Si-on-C substitution near the SiO₂/4H-SiC interface in polar-face model 3, 5.8 Å into the 4H-SiC from interface 2, the C face, (000-1), of 4H-SiC against SiO2, at a site bonded to 4 Si by r²SCAN (remark: one site in one model; the same calculation in HSE06 missed its lab check) => transition level above valence band of 4H-SiC (+1/0) 0.11 eV